germanium in silicon (001) strained by +1% and exposed to antimony at Δμ = −0.06 eV by VASP (PBE) → excess surface free energy per unit area 0.342 J m⁻², clearing chemical potential -0.938 eV, distance in Δμ to the closest phase boundary 0.84 eV, E<sub>segr</sub> -0.102 eV